formula, symmetry, system, functional, remark, result
Sc2C, P-3m1, -0.5% biaxial strain in the (0001) plane, PBEsol, without LO-TO splitting, highest zone-center phonon frequency 484 cm-1
Mn2Y4Zn3Mg3, I4/mmm, -, HSE06, -, computed band gap 0.00 eV